First-principles data

HSE gives BiOS in I4/mmm, #139 a computed smallest direct gap of 1.77 eV and a bandgap calculated with spin–orbit coupling (SOC) of 0.93 eV. r²SCAN gives Hf3O8Sn in P-1, #2 a computed smallest direct gap of 4.01 eV.